| crystal | space group | system | functional | remark | result |
|---|---|---|---|---|---|
| amorphous Ga2O3 | - | Ga atom (neighbours O at 1.87, 1.88, 1.93, 1.98 and 2.02 Å; nearest metal Ga at 2.82 Å; 2.64 Å from the defect) at interstitial H (charge +1; as a hydroxyl; nearest metals Ga at 2.5 Å, Ga at 2.6 Å, Ga at 2.9 Å, Ga at 3.0 Å and Ga at 3.3 Å) | LAK on r2SCAN geometries | such values missed their lab check; a learned potential made the glass | gallium-71 quadrupolar coupling C_Q -13.5 MHz; EFG asymmetry parameter η 0.10 |
| pristine copper (111) substrate | - | N atom (bonded to H, N and C, and to Cu of the surface) of intact adsorbed MeNHNH2, surface concentration Γ = 1.14 nm⁻² | r2SCAN ΔSCF on r2SCAN+rVV10 geometries | not checked against measurements | core-level N 1s binding-energy shift (relative to N bonded to H, N and C in gaseous MeNHNH2, after adding the adsorbate-free surface's work function) 0.07 eV; initial-state part of the N 1s shift (relative to N bonded to H, N and C in gaseous MeNHNH2, after adding the adsorbate-free surface's work function) 3.17 eV; final-state (screening) part of the N 1s shift (relative to N bonded to H, N and C in gaseous MeNHNH2, after adding the adsorbate-free surface's work function) -3.10 eV |
| Si DB (back bonds: 2 Ge, 1 Si) near the HfO2/SiO2/Si0.75Ge0.25(001) interface (Si0.75Ge0.25 pseudomorphic to Si) | - | 0.6 Å into the Si0.75Ge0.25 from interface 4, the lower (001) face of Si0.75Ge0.25 against SiO2, total charge 0, reaction: Si-H → bare Si + H in a nearby bond | RPBE + transition-state theory with a kT/h prefactor | one path at one site in one model; the same calculation in HSE06 missed its lab check | log₁₀ of the forward reaction rate (s⁻¹) including zero-point energy at 125 °C -15.2; log₁₀ of the forward reaction rate (s⁻¹) including zero-point energy at 400 °C -3.5; log10(k_rev/s⁻¹) with zero-point energy correction at 125 °C 4.3; log10(k_rev/s⁻¹) with zero-point energy correction at 400 °C 8.0 |
| aqueous cleavage of the Si-O bond of Si(OH)2-O in the ring Si(OH)2O(SiH2O) (a cluster model of strained SiO2) by F⁻ | - | plus 3 explicit H2O, etchant conc. 1 M, proceeding associatively | r2SCAN-D4/SMD//B3LYP-D4 | this method missed its lab check | Gibbs energy of activation at 25 °C taken as the largest increase from the reactants or any preceding minimum 16.7 kJ mol⁻¹; decadic logarithm of the Eyring–Polanyi rate per bond in s⁻¹ at 25 °C with etchant at 1 mol dm⁻³ 9.9 |
| cubic MgO | Fm-3m | Zr substituting for Mg, ground-state structure at each charge state q | r2SCAN meta-GGA | the supercell may bias an open shell's anisotropy; not checked against measurements | algebraically smallest eigenvalue of Pij, the elastic dipole tensor, in the +1 charge state with EF at the valence-band edge (positive if the crystal expands) 8.1 eV; intermediate principal component of the defect elastic dipole in charge state +1, Fermi energy at the valence-band maximum, positive for a defect that expands the host 11.2 eV; highest principal component of the elastic dipole tensor, P_max (charge state +1, Fermi level at the valence band maximum, positive for expansion of the host) 11.2 eV |
| substitutional O at the Ni site 0.2 Å below the Al/Ni-terminated NiAl(110) surface | - | optimized geometry has O off its nominal site | BEEF-vdW on rescaled rev-vdW-DF2 geometries | the same calculation in rev-vdW-DF2 missed its lab check on pure metals; metastable, as the impurity lies lower away from the site | substitution energy with O referenced to gas-phase H2O minus H2 and Ni to ferromagnetic bulk Ni 0.46 eV; E_segr from a like site at 4.2 Å depth to this site (negative if exothermic) -1.02 eV |
| Ti + In system (two neutral atoms in free space) | - | lowest state found, referenced to the free atoms | scalar-relativistic LDA | not checked against measurements | interaction energy ΔE_int at 1.2 Å 64.56 eV; interaction energy ΔE_int at 1.3 Å 42.83 eV; interaction energy ΔE_int at 1.4 Å 28.37 eV; interaction energy ΔE_int at 1.5 Å 18.74 eV; interaction energy ΔE_int at 1.6 Å 12.09 eV; interaction energy ΔE_int at 1.8 Å 4.462 eV |
| extra Zn atom in amorphous phosphosilicate with eight Si per P | - | energetically preferred site of each cell, arithmetic mean over cells | DD-PBE0 on r2SCAN geometries | not checked against measurements; the glass is a bond-switching model | ε(2+/+) − Ev 5.19 eV; ε(+/0) − Ev 5.29 eV |